{"compound": "CH₂CHCH₂ adsorbed on the Ir(211) surface precovered with 3.7 × 10^14 O atoms/cm²", "system": "1.09 nm² cell", "method": "rev-vdW-DF2", "shortest C-Ir distance (adsorbate C, surface Ir) [angstrom]": 2.15, "longest C-H bond length in the adsorbate [angstrom]": 1.10, "largest C-C bond length inside the adsorbate [angstrom]": 1.46}
{"compound": "CH2C adsorbed on Al/Ir-terminated IrAl(110)", "method": "rev-vdW-DF2", "shortest C-Ir distance (adsorbate C, surface Ir) [angstrom]": 2.06, "shortest C-Al distance (adsorbate C, surface Al) [angstrom]": 2.11, "length of the C–C bond in the adsorbed state [angstrom]": 1.36, "length of the C–H bond in the adsorbed state [angstrom]": 1.10}